Simulation summary

| Formula | Symmetry | Case | Functional | Result |
|---|---|---|---|---|
| α-cristobalite-like CO2 | P41212 | (001) surface, 7.1 Å film | HSE06 | ionization potential (IP) 10.59 eV |
| ScInN2 | R-3m | neutral Sc-on-In antisite, 28-atom cell | PBE | mean radial shift ⟨Δr⟩ of the defect's first neighbours (negative if inward) -0.054 Å; greatest distance moved by any host atom 0.062 Å |
| CsScBr3 | Pm-3m | - | SCAN | mean atomic volume 32.0 A^3/atom |
| PbSeO3 | P21/m | sheet, 2 layers | HSE06@PBE | ionization potential (IP) 6.76 eV |
| Cs4Cd3PbBr12 | Im-3m, No. 229 | - | r²SCAN | hole effective mass (harmonic mean over directions) 0.554 mₑ; energy relative to the composition-weighted average of CsPbBr3 and CsCdBr3 in their Pm-3m forms -2.945 meV atom⁻¹ |
| ordered HgS0.5Se0.5(110) slab | Pmc2_1, No. 26 | film thickness 7.4 Å | LDA | E_vac − E_CBM 5.03 eV |
| ordered GaTe0.5Se0.5 | P-3m1, No. 164 | free-standing 2D crystal, 3L | PBE+D4 | hole effective mass (harmonic mean over directions) 1.246 mₑ |
| WMo3Se2Te6 | P3m1, No. 156 | - | HSE06 | theoretical max. energy gap near EF 0.561 eV; theoretical ε(lowest unoccupied) − ε(highest occupied) 0.561 eV |